Simulation summary

MnCrSb2O8 (No. 65), at a temperature of 300 K; r2SCAN+U; cubic anharmonic force as a percentage of the harmonic force at classical thermal displacements: 13; percentage share of four-phonon interactions in the scattering of heat-conducting phonons: 4; wave-like tunneling share of κL in percent: 1
Y2Pt2O7 (No. 227); r²SCAN; highest infrared-active longitudinal optical mode frequency: 682 cm⁻¹
HgCd2Se3 (No. 9); HSE06 + spin-orbit coupling; intrinsic conductivity per unit relaxation time (σ/τ) along the best-conducting principal axis at T = 600 K: 0.0014 ×10¹⁸ per Ω m s; intrinsic conductivity per unit relaxation time (σ/τ) along the best-conducting principal axis at T = 900 K: 0.036 ×10¹⁸ per Ω m s; σ2/τ (undoped, 600 K): 0.0014 ×10¹⁸ per Ω m s; σ2/τ (undoped, 900 K): 0.036 ×10¹⁸ per Ω m s; σ3/τ (undoped, 600 K): 0.0014 ×10¹⁸ per Ω m s; σ3/τ (undoped, 900 K): 0.036 ×10¹⁸ per Ω m s
Ho2Se3 (No. 70), at a temperature of 300 K; r2SCAN+rVV10; cubic anharmonic force as a percentage of the harmonic force at classical thermal displacements: 18; percentage share of four-phonon interactions in the scattering of heat-conducting phonons: 4; wave-like tunneling share of κL in percent: 6